Computed values

r²SCAN+rVV10 run on hexafluoroacetylacetone (enol) adsorbed on a free monolayer of MoS2, not dissociated, surface concentration 0.72E14 cm-2 finished: d_min(C_ads···S_surf), nonbonded = 3.35 Å
r²SCAN+rVV10 run on pyridine adsorbed on a free monolayer of WS2, not dissociated, surface concentration 0.72E14 cm-2 finished: d_min(C_ads···S_surf), nonbonded = 3.39 Å